Calculated properties

| compound | symmetry | case | functional | computed band gap [eV] | experiment |
|---|---|---|---|---|---|
| Ba2CdSeO6 | Fm-3m, cubic | - | hybrid DFT (HSE06) | 1.80 | - |
| BeS2 | Pa-3, cubic | - | N12 | 1.64 | - |
| Y2HfTi3Ir4 | C222 | +0.8% uniaxial strain along [100] | DFT (PBEsol) | 0.00 | - |
| Tl2Te | P-3m1, trigonal | - | DFT (r2SCAN) | 0.32 | - |
| chalcopyrite ZnSiP2 | I-42d, tetragonal | at a pressure of 10 GPa | PBE0 | 2.44 | ZnSiP2 (chalcopyrite, I-42d) at ambient pressure: band gap = 2.17 eV |
| Ag2ZnGeTe4 | I-42m, tetragonal | - | optPBE-vdW | 0.00 | - |
| Bi4As2Se3 | P-3m1, trigonal | uniaxial strain ∥ [1-100]: -3%, transverse dimensions constant | r2SCAN+D3(BJ) | 0.41 | - |
| CuInSe2 | P-4m2 | -3% biaxial strain in the (001) plane | hybrid DFT (HSE06) | 0.76 | unstrained CuInSe2 (chalcopyrite, I-42d): band gap = 0.98 eV |